## α-GaN, boron–fluorine complex (B_Ga–F_i), charge 0, spin 1/2, about Cs symmetry, nucleus: Ga with 4 N at 1.90 to 1.94 Å, 1.9 Å from the atom with the most spin, mean of 2 alike
HSE06 results
e²qQ/h for ⁶⁹Ga: -21.7 MHz
electric field gradient asymmetry parameter: 0.66
spin density integrated over the atom's Voronoi cell: -0.005 electrons
spin-up minus spin-down s occupation in the atom's PAW sphere: -0.004 electrons
PAW-sphere p spin population of the atom: -0.009 electrons
integrated d spin density inside the atomic PAW sphere: 0.005 electrons

## beta-Ga2O3 [C2/m], titanium–hydrogen complex (Ti_Ga–H_i), charge +1, spin 1/2, on the Ga site with 6 O at a mean 2.00 Å, about C1 symmetry, nucleus: Ga with 4 O at 1.83 to 1.88 Å, 3.46 Å from the atom with the most spin
HSE06 results
e²qQ/h for ⁶⁹Ga: 17.6 MHz
electric field gradient asymmetry parameter: 0.54
spin density integrated over the atom's Voronoi cell: 0.001 electrons
spin-up minus spin-down s occupation in the atom's PAW sphere: 0.001 electrons
PAW-sphere p spin population of the atom: 0.001 electrons